DFT results

Crystal  Symmetry  Theory  Result  experiment
AgCrTe₄  P2/m, monoclinic  r2SCAN+rVV10  theoretical electronic band gap E_g with SOC included 0.00 eV  -
Ba7Ca2  P-62m  r2SCAN meta-GGA  net magnetic moment μ 0.00 Bohr magnetons per atom  -
MnScIrO6  P-31c  r2SCAN+U  density of electronic states at ε_F 0.25 per eV per atom  -
RbNaNpBr₆  P3̄1c, trigonal  HSE06 hybrid DFT  theoretical band gap 3.14 eV  -
sodium tetrahydroxocuprate(II)  Pna2₁, orthorhombic  r2SCAN+U  mean Bader charge on sodium atoms 0.88 e; mean Bader charge on copper atoms 1.17 e; mean Bader charge on oxygen atoms -1.27 e; mean Bader charge on hydrogen atoms 0.54 e  -
barite-type lead(II) sulfate  -  r2SCAN meta-GGA  heat of formation -1.59 eV/atom  formation enthalpy = -919.94 kJ/mol, or -1.5891 eV/atom (anglesite, 298 K)
Ca₃Cr₂O₇  Cmc2₁, orthorhombic  r2SCAN+U  shear modulus G 83.2 GPa; E-modulus 214 GPa; Poisson's ratio (μ) 0.28; ρ 4.13 g/cm3; modulus of hydrostatic compression 165 GPa; universal anisotropic index 0.15  -
SrSnOTe  Pbcm, orthorhombic  r2SCAN+rVV10  5s-projected electron count per Sn site in the occupied bands 1.5; centroid of the occupied Sn 5s PDOS (E_VBM = 0) -5.38 eV; 5p-projected electron count per Sn site in the occupied bands 1.7; centroid of the occupied Sn 5p PDOS (E_VBM = 0) -3.06 eV; 2p-projected electron count per O site in the occupied bands 5.1; centroid of the occupied O 2p PDOS (E_VBM = 0) -3.73 eV  -